Simulation summary

crystal & symmetry & case & method & remark & result \\
\hline
ordered Hf0.5Zr0.5O2 & Pc, No. 7 & N interstitial, M_tot = 1 μ_B at q = +4, M_tot = 0 μ_B at q = +3, metastable state at q = +3 & r²SCAN & one charge is never the lowest (negative U); one charge would lose its carrier to a band; such values missed their lab check & accepting-mode phonon energy ħΩ for charge state +4, along the +4/+3 configuration coordinate 33 meV; Franck–Condon shift dFC in charge state +3, from the geometry of charge state +4 1.81 eV; Huang–Rhys factor in charge state +3, starting from the geometry of charge state +4 41; accepting-mode phonon energy ħΩ for charge state +3, along the +4/+3 configuration coordinate 40 meV; 0 K emission peak width (FWHM) for capture of a CBM electron by the +4 charge state 0.65 eV \\
HfSiO4 & I41/amd & B on Si's site, net spin 2 μB at charge +1 and 1 μB at charge 0 & HSE06 & the same atoms are lower as another defect; such values missed their lab check & accepting-mode phonon energy ħΩ for charge state +1, along the +1/0 configuration coordinate 28 meV; Franck–Condon shift dFC in charge state 0, from the geometry of charge state +1 1.24 eV; Huang–Rhys factor in charge state 0, starting from the geometry of charge state +1 32; accepting-mode phonon energy ħΩ for charge state 0, along the +1/0 configuration coordinate 33 meV; 0 K emission peak width (FWHM) for capture of a CBM electron by the +1 charge state 0.49 eV \\